DFT results

crystal	case	functional	remark	result
adsorbate-free W(110)	reaction TaCl5 → TaCl4* + Cl* (dissociative adsorption), in-plane supercell area 1.13 nm²	RPBE//r²SCAN+rVV10	not checked against measurements	reaction energy (from the separated reactants to the product) -2.46 eV; reaction energy (from the separated reactants to the product, at the best site found) -2.98 eV
elementary step CHNH* + * → CNH* + H* on Mo(110)	-	rev-vdW-DF2	not checked against measurements	reaction energy (each species adsorbed separately) -0.05 eV
reaction cyclo[CH(CH(CH3)2)CH2CH2CH(CH3)CH2CH2]* → cyclo[C(CH(CH3)2)CH2CH2CH(CH3)CH2CH2]* + H* on Ru(0001)	-	RPBE//rev-vdW-DF2	not checked against measurements	reaction energy (each species adsorbed separately) 0.87 eV
the reaction TiCpCl3* + Al(CH3)3* → Al(CH3)3Cl* + TiCpCl2* on Al-terminated Al3Ti(110)	-	RPBE//rev-vdW-DF2	this method puts whole depositions too far uphill	reaction energy (each species adsorbed separately) -0.39 eV
reaction COOH* → CO* + OH* on Si-terminated MnP-type RhSi(011) (axes b < a < c)	-	RPBE//rev-vdW-DF2	not checked against measurements	reaction energy (each species adsorbed separately) -1.02 eV
a-SiO2 slab with 4.1 surface OH per nm²	reaction O-H* + HfCl4 → O-HfCl3* + HCl at a full inhibitor layer of trimethoxy(propyl)silane (bound by Si(nPr)(OMe)3 + H* → SiC5H13O2* + CH4O; 2.8 per nm²), in-plane cell area 1.45 nm²	ωB97M-V//r²SCAN+rVV10	not checked against measurements; one patch of a glass that a learned potential made; the separated products may be too high; the slab has a lower form	reaction energy (from the separated reactants to the separated products) 0.17 eV
the reaction cyclo[CCH(O)CH2CH2CCHCH2CH2]* + O* → cyclo[CCH(O)CH2CH2CCHCH2CH]* + OH* on Rh(111)	-	optB88-vdW//rev-vdW-DF2	not checked against measurements	reaction energy (each species adsorbed separately) -0.09 eV
the reaction CH3C(O)CC(CH2)O* → CH3C(O)CC(CH)O* + H* on Ir(211)	-	rev-vdW-DF2	not checked against measurements	reaction energy (each species adsorbed separately) -0.30 eV